DFT results

HfZr2C2 [R-3m] | PET-MAD-S 1.6 (machine-learned potential) (remark: without LO-TO splitting) | highest phonon wavenumber at q = 0 (without LO–TO splitting) 591 cm^-1
TiAlO3 [R-3] | GGA-PBEsol (remark: without LO-TO splitting) | highest phonon wavenumber at q = 0 (without LO–TO splitting) 714 cm^-1
Ba2CaLaSb2 [P-4m2] | PET-MAD-S 1.6 (machine-learned potential) (remark: without LO-TO splitting) | highest phonon wavenumber at q = 0 (without LO–TO splitting) 165 cm^-1
MoZn2Al [P4/mmm] | HSE (remark: without LO-TO splitting) | highest phonon wavenumber at q = 0 (without LO–TO splitting) 334 cm^-1
Ni3CuAl2 [P3m1] | GGA-PBEsol (remark: without LO-TO splitting) | highest phonon wavenumber at q = 0 (without LO–TO splitting) 375 cm^-1
Ni3AgAu2In6 [R-3], +3% biaxial strain in the (0001) plane | PET-MAD-S 1.6 (machine-learned potential) (remark: without LO-TO splitting) | highest phonon wavenumber at q = 0 (without LO–TO splitting) 225 cm^-1
BaSr2MgSi2O8 [P-3m1], in the BaCa2MgSi2O8 lattice | rigid-ion Morse (force field) (remark: without LO-TO splitting) | highest phonon wavenumber at q = 0 (without LO–TO splitting) 984 cm^-1
ordered Ba0.5Sr0.5Al2S2Se2 [C222] | GGA-PBEsol (remark: without LO-TO splitting) | highest phonon wavenumber at q = 0 (without LO–TO splitting) 473 cm^-1
SiH3Cl (monochlorosilane) [Cmc2_1], under 4 GPa pressure | r2SCAN+D3(BJ) (remark: without LO-TO splitting) | highest phonon wavenumber at q = 0 (without LO–TO splitting) 2379 cm^-1
NiPtF6 [R-3] | HSE (remark: without LO-TO splitting) | highest phonon wavenumber at q = 0 (without LO–TO splitting) 641 cm^-1
Sn5Si2C [P3m1] | GFN1-xTB (tight binding) (remark: without LO-TO splitting) | highest phonon wavenumber at q = 0 (without LO–TO splitting) 811 cm^-1
ordered RbAgSe0.5Te0.5 [P-6m2] | GGA-PBEsol (remark: without LO-TO splitting) | highest phonon wavenumber at q = 0 (without LO–TO splitting) 165 cm^-1